DFT results

yttrium(III) fluoride in P-3c1, trigonal, substitutional Hf on the Y site, at the allowed chemical potentials that minimize its formation energy
functional: r²SCAN with HSE06 band edges
remark: further charges may be stable
ΔH<sub>f</sub> (E<sub>F</sub> = E<sub>VBM</sub> + E<sub>g</sub>/2): -1.01 eV

orpiment (arsenious sulfide) in P2<sub>1</sub>/c, monoclinic
functional: r²SCAN + spin-orbit coupling
σ/τ at zero doping and T = 900 K: 2.4e-05 ×10¹⁸ per Ω m s